DFT results

[DFT-r2SCAN] Mg diffusion along the Σ3 (112)[1-10] symmetric tilt grain boundary in fcc Al (remark: this method missed its lab check; may depend on the cell's width): activation energy in the easiest direction minus the bulk value = -0.50 eV, effective boundary activation energy with segregation, Q_gb + E_seg, minus the bulk activation energy (lowest-Q direction) = -0.74 eV
[DFT-r2SCAN] Cu diffusion along the Σ5 (001) twist grain boundary in fcc Rh (remark: this method missed its lab check; may depend on the cell's width): activation energy in the easiest direction minus the bulk value = -1.64 eV, effective boundary activation energy with segregation, Q_gb + E_seg, minus the bulk activation energy (lowest-Q direction) = -1.85 eV
[DFT-HSE06] Si self-diffusion along the Σ7 (321)[-111] symmetric tilt grain boundary in diamond-cubic Si, q = 0 e (remark: not checked against measurements; not relaxed in its magnetic state): activation energy in the easiest direction minus the bulk value = -1.35 eV
[RPBE] F diffusion along the coincidence interface of Rh(111) with bcc Ta(110), commensurate 6:5 supercell, rotated 19.5°, with Ta strained -0.4%/-2.4% (remark: the same calculation in r2SCAN missed its lab check; an idealized interface; metastable, as the host can rebuild around the defect; may depend on the cell's width; the defect probably lies lower away from the interface): activation energy in the easiest direction minus the bulk value = -1.71 eV, effective boundary activation energy with segregation, Q_gb + E_seg, minus the bulk activation energy (lowest-Q direction) = -3.09 eV